{"formula": "Rb2CrTe3O12", "sg": "R-3m, no. 166", "xc": "r2SCAN", "magnetization M [μB per atom]": 0.0}
{"formula": "RbNpCl2F6", "sg": "Immm, no. 71", "xc": "r2SCAN+rVV10", "magnetization M [μB per atom]": 0.2}
{"formula": "Sr4SbAsN", "sg": "Cmcm", "xc": "r2SCAN+rVV10", "magnetization M [μB per atom]": 0.1}
{"formula": "CePI", "sg": "C2/m, no. 12", "xc": "r2SCAN+rVV10", "magnetization M [μB per atom]": 0.0}
{"formula": "MnOF", "sg": "R-3m, no. 166", "xc": "r2SCAN+U", "magnetization M [μB per atom]": 0.0}
{"formula": "Sc3CoNi8", "sg": "R3m, no. 160", "xc": "r2SCAN", "magnetization M [μB per atom]": 0.3}
{"formula": "Cs2Co2Cl7", "sg": "C2/m, no. 12", "xc": "r2SCAN+U+rVV10", "magnetization M [μB per atom]": 0.0}
{"formula": "AcPuPO2", "sg": "Cmcm, no. 63", "xc": "r2SCAN", "magnetization M [μB per atom]": 0.0}
{"formula": "Sc6RuAs2", "sg": "P-62m, no. 189", "xc": "r2SCAN", "magnetization M [μB per atom]": 0.1}
{"formula": "Fr2AmO3", "sg": "Cmc21, no. 36", "xc": "r2SCAN", "magnetization M [μB per atom]": 0.8}
{"formula": "Y3ScSi2", "sg": "Immm, no. 71", "xc": "r2SCAN", "magnetization M [μB per atom]": 0.2}
{"formula": "Y6CoBr10", "sg": "P-1, no. 2", "xc": "r2SCAN+rVV10", "magnetization M [μB per atom]": 0.0}